With DFT-r2SCAN, we obtain for Ca2IrO4 (Pbca) a C11 of 140 GPa, a C12 of 137 GPa, a C13 of 122 GPa, a C22 of 181 GPa, a C23 of 135 GPa and a C33 of 257 GPa.
Calculations on Cr5Te6Se2 (C2/m) with DFT-r2SCAN yield a C44 of 29.0 GPa, a C55 of 26.5 GPa, a C66 of 25.3 GPa, a C15 of -0.7 GPa, a C25 of -2.5 GPa and a C35 of 2.4 GPa.
Calculations on CaGa4V2 (I4/mmm) with DFT-r2SCAN yield a C11 of 177 GPa, a C12 of 67.0 GPa, a C13 of 44.4 GPa, a C33 of 158 GPa, a C44 of 73.4 GPa and a C66 of 86.7 GPa.
With DFT-r2SCAN, we obtain for Ni7Rh3 (C2/m) a C44 of 141 GPa, a C55 of 75.8 GPa, a C66 of 138 GPa, a C15 of 28.9 GPa, a C25 of 4.4 GPa and a C35 of -28.5 GPa.
Calculations on Ca3CuZn3 (C2/m) with DFT-r2SCAN yield a C44 of 23.7 GPa, a C55 of 16.2 GPa, a C66 of 21.7 GPa, a C15 of -1.3 GPa, a C25 of 3.2 GPa and a C35 of -3.0 GPa.
With DFT-r2SCAN, we obtain for Mg4CoIn (Immm) a C11 of 109 GPa, a C12 of 26.4 GPa, a C13 of 16.4 GPa, a C22 of 77.1 GPa, a C23 of 28.6 GPa and a C33 of 107 GPa.
Calculations on Ag8InZn2 (C2/m) with DFT-r2SCAN yield a C44 of 47.2 GPa, a C55 of 15.4 GPa, a C66 of 49.1 GPa, a C15 of -10.2 GPa, a C25 of 1.1 GPa and a C35 of 7.7 GPa.
With DFT-r2SCAN, we obtain for N2O5Zr4 (I4cm) a C11 of 439 GPa, a C12 of 129 GPa, a C13 of 123 GPa, a C33 of 426 GPa, a C44 of 92.5 GPa and a C66 of 98.4 GPa.
Calculations on BaCa4Sr (F-43m) with DFT-r2SCAN yield a C11 of 26.5 GPa, a C12 of 9.0 GPa and a C44 of 11.0 GPa.
Calculations on AgCa4Zn3 (Pmm2) with DFT-r2SCAN yield a C44 of 15.4 GPa, a C55 of 18.0 GPa and a C66 of 23.9 GPa.
With DFT-r2SCAN, we obtain for Au4SnSb (P1) a C45 of 0.0 GPa, a C46 of 0.1 GPa and a C56 of -4.9 GPa.
With DFT-r2SCAN, we obtain for Ca3Fe3N5 (P-1) a C24 of 5.4 GPa, a C25 of -3.8 GPa, a C26 of 19.1 GPa, a C34 of 7.9 GPa, a C35 of -22.4 GPa and a C36 of 4.7 GPa.
With DFT-r2SCAN, we obtain for Gd2S3-type O3Sc2 a C11 of 312 GPa, a C12 of 108 GPa, a C13 of 165 GPa, a C22 of 436 GPa, a C23 of 92.3 GPa and a C33 of 211 GPa.
With DFT-r2SCAN, we obtain for La3Sn4Sr3 (Amm2) a C44 of 23.1 GPa, a C55 of 29.8 GPa and a C66 of 33.8 GPa.
Calculations on C28H28CuN14 (P-1) with r2SCAN+rVV10 yield a C44 of 4.9 GPa, a C55 of 10.3 GPa, a C66 of 7.9 GPa, a C14 of -0.4 GPa, a C15 of -2.2 GPa and a C16 of -1.9 GPa.
With DFT-r2SCAN, we obtain for Ir2Sb2TiZr (Pm) a C11 of 266 GPa, a C12 of 111 GPa, a C13 of 121 GPa, a C22 of 267 GPa, a C23 of 120 GPa and a C33 of 258 GPa.